First-principles data

According to r²SCAN, tetragonal BaRhTeF (P4/nmm) has a formation enthalpy of -2.08 eV/atom.
According to r²SCAN, hexagonal HfCo3B2 (P6/mmm) has a ρ_calc of 10.40 g/cm^3, a signed distance to the hull of all other phases (positive above) of 47 meV per atom, a cohesive energy of the solid of 5.98 eV/atom and a DOS at E_F of 0.33 per eV per atom.